Simulation summary

compound; symmetry; system; theory; remark; result; observed
GaGeSc; Cmcm, no. 63; -; PET-MAD-S 1.6 (machine-learned potential); without LO-TO splitting; highest phonon wavenumber at q = 0 (without LO–TO splitting) 266 cm^-1; -
SnO (tin(II) oxide); Pca2_1, no. 29; -1.5% uniaxial strain along [100]; HSE06; -; "absorption edge at α = 10 μm⁻¹ 3.286 eV; reflectivity R(λ = 589 nm) 20.92 %; refractive index at a wavelength of 589 nm 2.686; k (589 nm) 0.000; refractive index at a wavelength of 193 nm 1.632; k (193 nm) 1.421"; unstrained SnO (P4/nmm): refractive index = 2.78 (at 589 nm)
Ta3C2; Cmcm; -; SevenNet-l3i5 (machine-learned potential); without LO-TO splitting; highest phonon wavenumber at q = 0 (without LO–TO splitting) 624 cm^-1; -
Cd2HgMgS4; I-42m, no. 121; -; r2SCAN; -; V/N 24.8 A^3/atom; -